Formula	Space group	Theory	Result
ZnSi4P4Br2	P-3m1	r2SCAN+rVV10	elastic shear modulus 24 GPa; Young's modulus 60 GPa
TlTaB2O6	Pmn2_1	PBE	V/N 14.6 A^3/atom